Computed values

Task: estimate the r²SCAN+rVV10 result for the neutral V(O) defect in FO3PSn (space group P2_1/c, no. 14) (site 4e at 0.21 0.73 0.71, O-rich).
Answer: defect formation energy 4.34 eV

Q: What does r²SCAN+rVV10 with HSE06 band edges give for the H(i) defect in ordered GeSe0.5S0.5 (space group Pmc2_1, no. 26) (in the growth that favours it most) (remark: further charges may be stable)?
A: The formation energy with Fermi level in mid gap is 1.61 eV.

Task: estimate the DFT (r2SCAN) result for the (110) surface plane of AlNb2 (space group P4_2/mnm, no. 136) (terminated by half a layer of Al, with Nb6Al2 beneath).
Answer: work function 4.25 eV

Task: estimate the r²SCAN+rVV10 result for AsSb3Te6 (space group P2_1/m, no. 11).
Answer: layer electron affinity 4.26 eV, layer thickness between outermost nuclei 11.29 Å, layer spacing in the crystal 12.17 Å and shortest contact between layers 3.44 Å

Task: estimate the DFT (r2SCAN) result for the (001) surface plane of Ca2O8Sn3 (space group C2/m, no. 12) (O-terminated, with O and 2 Sn beneath, from the bulk band edges).
Answer: electron affinity 4.19 eV

Task: estimate the hybrid DFT (HSE06) result for the (100) surface plane of defect zincblende P4Si3 (terminated by half a layer of Si, with 2 P beneath, from the bulk band edges).
Answer: ionization energy 5.53 eV

Task: estimate the hybrid DFT (HSE06) result for the (10-11) surface plane of Ba3InLaO6 (space group R-3c, no. 167) (terminated by half a layer of BaLa, with O beneath, from the bulk band edges).
Answer: ionization energy 3.80 eV

Task: estimate the r²SCAN+rVV10 result for the (20-1) surface plane of Se6Sn2Te (space group C2/m, no. 12) (terminated by 3 Se, with Sn2Te beneath, from the bulk band edges).
Answer: ionization energy 5.62 eV

Q: What does r²SCAN+rVV10 give for a randomly mixed alloy of Cu0.25Ag0.75AlTe2 (space group I-42d, no. 122)?
A: The mixing energy is 4.5 meV/atom, the interaction parameter is 0.096 eV per shared site, the density is 5.35 g/cm³ and the volume above Vegard's law is -0.1 %.

Task: estimate the r²SCAN+rVV10 with HSE06 band edges result for F on Se's site in La3CuGeSe7 (space group P63) (site 6c at 0.1 0.58 0.26).
Answer: transition level above valence band (+1/-1) 1.07 eV and transition level below conduction band (+1/-1) 1.08 eV

Q: What does r²SCAN+rVV10 with HSE06 band edges give for the N(Se) defect in GeSSe (space group P2_1/c, no. 14) (in the growth that favours it most)?
A: The formation energy with Fermi level at valence band top (charge +1) is 4.29 eV, the formation energy with Fermi level at valence band top (charge 0) is 3.37 eV and the formation energy with Fermi level at valence band top (charge -1) is 4.45 eV.

Task: estimate the DFT (r2SCAN) result for the (010) surface plane of Ba7F8In2Se6 (space group C2/m, no. 12) (Ba7F8In2Se6-terminated, with Ba7F8In2Se6 beneath, from the bulk band edges).
Answer: ionization energy 4.37 eV

Task: estimate the DFT (r2SCAN) result for NbVP (space group Pnma).
Answer: energy of formation -0.99 eV/atom

Task: estimate the r²SCAN with HSE06 band edges result for interstitial Hf in perovskite SrHfS3 (space group Pnma) (remark: further charges may be stable).
Answer: zero phonon line (hole capture at charge +3) 1.77 eV, relaxation energy (hole capture at charge +3) 0.51 eV, mean phonon energy (hole capture at charge +3) 29 meV, lower bound on the Huang Rhys factor (hole capture at charge +3) 17.6, classical barrier to nonradiative capture (hole capture at charge +3) 0.77 eV and emission peak if radiative (hole capture at charge +3) 1.26 eV

Task: estimate the r²SCAN with HSE06 band edges result for the V(Sc) defect in InO3Sc (space group R-3, no. 148) (remark: further charges may be stable).
Answer: emission width at 300 K (electron capture at charge -2) 0.64 eV

Q: What does r²SCAN+rVV10 with HSE06 band edges give for the Ge(S) defect in orthorhombic GeS (remark: further charges may be stable)?
A: The transition level above valence band (+2/0) is 0.28 eV, the transition level below conduction band (+2/0) is 1.41 eV, the transition level above valence band (0/-2) is 0.71 eV and the transition level below conduction band (0/-2) is 0.98 eV.

Q: What does r²SCAN+U give for the (001) surface plane of O4TiV (space group C2/m, no. 12) (O-terminated, with VO beneath, from the bulk band edges)?
A: The ionization energy is 7.03 eV.

Task: estimate the r²SCAN with HSE06 band edges result for the P(S) defect in ErNaS2 (space group R-3m, no. 166) (in the growth that favours it most).
Answer: formation energy with Fermi level at valence band top (charge +3) 0.70 eV, formation energy with Fermi level at valence band top (charge +2) 0.47 eV, formation energy with Fermi level at valence band top (charge +1) 0.94 eV, formation energy with Fermi level at valence band top (charge 0) 1.58 eV and formation energy with Fermi level at valence band top (charge -1) 2.82 eV

Task: estimate the r²SCAN+rVV10 result for Pt2GaTe3 (space group P-3m1).
Answer: exfoliation energy 33.3 meV/Å², exfoliation energy 151 meV/atom and layer ionisation energy 4.80 eV

Q: What does hybrid DFT (HSE06) give for the V(O) defect in O3PbRb2 (space group Pnma, no. 62) (site 8d at 0.01 0.12 0.73) (remark: further charges may be stable)?
A: The transition level above valence band (+2/+1) is 1.55 eV, the transition level below conduction band (+2/+1) is 1.19 eV, the transition level above valence band (+1/0) is 1.67 eV and the transition level below conduction band (+1/0) is 1.07 eV.

Q: What does r²SCAN with HSE06 band edges give for the Sr(Y) defect in double perovskite O6Sr2TaY?
A: The zero phonon line (electron capture at charge 0) is 4.41 eV, the relaxation energy (electron capture at charge 0) is 1.52 eV, the mean phonon energy (electron capture at charge 0) is 53 meV, the lower bound on the Huang Rhys factor (electron capture at charge 0) is 28.7, the classical barrier to nonradiative capture (electron capture at charge 0) is 1.36 eV and the emission peak if radiative (electron capture at charge 0) is 2.88 eV.

Q: What does r²SCAN+rVV10 with HSE06 band edges give for the Tm(i) defect in IOTm (space group P4/nmm, no. 129) (remark: 4f levels left out)?
A: The transition level above valence band (+3/+2) is 1.62 eV, the transition level below conduction band (+3/+2) is 2.66 eV, the transition level above valence band (+2/+1) is 2.94 eV, the transition level below conduction band (+2/+1) is 1.33 eV, the transition level above valence band (+1/0) is 3.33 eV and the transition level below conduction band (+1/0) is 0.94 eV.

Q: What does r²SCAN with HSE06 band edges give for the C(Si) defect in 6H-CSi (site 2b at 1/3 2/3 0.83, in the growth that favours it most)?
A: The formation energy with Fermi level at valence band top (charge +1) is 3.38 eV and the formation energy with Fermi level at valence band top (charge 0) is 3.24 eV.

Q: What does DFT (r2SCAN) give for a random alloy of FeSn0.5Zr1.5 (space group I4/mcm) (remark: The cell didn't keep the structure that is given, since it was strained by 8%, so its values are those of a distorted form)?
A: The volume is 18.9 Å³/atom.

Q: What does DD-RSH-CAM give for the V(F) defect in Ag2BaF2SrTe2 (space group P4mm, no. 99)?
A: The transition level above valence band (+1/0) is 1.81 eV, the transition level below conduction band (+1/0) is 1.05 eV, the transition level above valence band (0/-1) is 2.80 eV and the transition level below conduction band (0/-1) is 0.06 eV.

Task: estimate the DFT (r2SCAN) result for a randomly mixed alloy of GaPAs (62.5% As) (space group P6_3mc, no. 186).
Answer: mean nearest neighbour distances (Ga–P) 2.38 Å and mean nearest neighbour distances (Ga–As) 2.44 Å

Task: estimate the hybrid DFT (HSE06) result for the W(Nb) defect in zeta-Nb2O5 (remark: further charges may be stable).
Answer: transition level above valence band (+1/0) 3.53 eV and transition level below conduction band (+1/0) 0.57 eV

Task: estimate the DFT (r2SCAN) result for the (101) surface plane of Pd2Pt5Zr (space group I4/mmm, no. 139) (terminated by half a layer of Pt, with Pd, Pt and Zr beneath).
Answer: work function 4.90 eV

Q: What does r²SCAN+rVV10 give for a randomly mixed alloy of CdMgTe (62.9% Cd) (space group F-43m, no. 216)?
A: The volume is 34.1 Å³/atom.

Q: What does DFT (r2SCAN) give for a randomly mixed alloy of V1.5Fe1.5Se4 (space group C2/m, no. 12)?
A: The mixing energy is 26.0 meV/atom, the interaction parameter is 0.243 eV per shared site, the density is 5.87 g/cm³ and the volume above Vegard's law is -4.1 %.

Q: What does DFT (r2SCAN) give for a La(Hf)-V(O) pair in ferroelectric orthorhombic HfO2?
A: The binding energy (positive if they attract) (La_Hf(0) + v_O(+2) → La_Hf–v_O(+2)) is 1.02 eV, the binding energy (positive if they attract) (La_Hf(-1) + v_O(+2) → La_Hf–v_O(+1)) is 1.37 eV, the binding energy (positive if they attract) (La_Hf(-1) + v_O(+1) → La_Hf–v_O(0)) is 1.16 eV, the binding energy (positive if they attract) (La_Hf(-1) + v_O(0) → La_Hf–v_O(-1)) is 0.40 eV and the binding energy (positive if they attract) (La_Hf(-1) + v_O(-2) → La_Hf–v_O(-3)) is 0.46 eV.

Q: What does DFT (r2SCAN) give for the (021) surface plane of Ca3FN3Si (space group C2/c, no. 15) (terminated by half a layer of Ca2N2, with Ca beneath)?
A: The surface energy is 1.12 J/m2.